First-principles data

Compound, Symmetry, Functional, Magnetic moment [μB/atom]
NSnTi3, "Pm-3m, cubic", DFT-r2SCAN, 0.58
olivine-type Ca2S4Sn, -, DFT-r2SCAN, 0.00